V2CrIrN in P4/mmm
functional: DFT-r2SCAN
density of states at the Fermi level: 0.61 per eV per atom

Ti3Cu4Si4 in Immm
functional: DFT-r2SCAN
density of states at the Fermi level: 0.42 per eV per atom

TbCoSi in Pnma
functional: DFT-r2SCAN
density of states at the Fermi level: 0.58 per eV per atom

Ru2TiGe in P4/mmm
functional: DFT-r2SCAN
density of states at the Fermi level: 0.043 per eV per atom